[rev-vdW-DF2] W substituting for one Ti atom 1.0 Å beneath the Si-terminated (021) surface of C49-TiSi2, a < c < b setting (remark: the real surface would probably be partly covered by its own adatoms): vertical offset of W above the highest atoms of the clean substrate = -1.26 Å, off-site displacement of W = 0.21 Å, shortest W–Si distance = 2.49 Å, Bader effective charge of W = 0.17 e, maximum host-atom displacement = 0.15 Å